formula	symmetry	case	theory	remark	result
CsCl-type cobalt monosilicide	Pm3̄m, no. 221	Li_Si center, 1 in every 16 substituted	r2SCAN meta-GGA	doubtful	substitution energy E_sub -1.83 eV
trigonal RhSb₂Zr₆	P31m, no. 157	Pb_Sb center, 1 in every 6 substituted	r2SCAN+SOC	doubtful: it includes the strain energy of another functional's geometry	substitution energy E_sub 1.32 eV
(112̄0) hexagonal AlHf₄N₂Zn surface	P6̄m2, no. 187	film 4.8 angstroms in thickness	r2SCAN meta-GGA	-	calculated E_gap 0.00 eV
rhombohedral CoRu₄	R3̄m, no. 166	-	DFT (PBEsol)	-	bulk elastic modulus 305 GPa